rev-vdW-DF2 gives a 4-layer stack of H-MoTe2 in AbA BcB AbA BcB stacking (planes listed from the bottom, A/B/C for anions, doped via symmetric top and back gates, Fermi-Dirac smearing of 300 K, atomic coordinates frozen) (remark: not checked against measurements) a n_3/n_tot (layers numbered from the bottom) at electron doping n_tot = 1×10¹³ cm⁻² of 0.38, a n_4/n_tot (layers numbered from the bottom) at electron doping n_tot = 1×10¹³ cm⁻² of 0.15, a n_1/n_tot (layers numbered from the bottom) at electron doping n_tot = 3×10¹³ cm⁻² of 0.24, a n_2/n_tot (layers numbered from the bottom) at electron doping n_tot = 3×10¹³ cm⁻² of 0.25, a n_3/n_tot (layers numbered from the bottom) at electron doping n_tot = 3×10¹³ cm⁻² of 0.32 and a n_4/n_tot (layers numbered from the bottom) at electron doping n_tot = 3×10¹³ cm⁻² of 0.18.